DFT results

Formula	System	Functional	Reacting Hf-O distance at the transition state [Å]	Reacting Hf-Ru distance at the transition state [Å]	Reacting O-Ru distance at the transition state [Å]
clean Ru(0001)	reaction Hf(OtBu)4 → Hf(OtBu)3* + OtBu* (Hf(OtBu)4 = tetrakis(tert-butoxo)hafnium) at a full inhibitor layer of trimethoxy(propyl)silane (bound by Si(nPr)(OMe)3 → SiC6H15O3* + ½ H2; 1.9 per nm²), less one molecule per cell,, A = 1.57 nm² per cell	r2SCAN+rVV10	3.44	2.97	2.05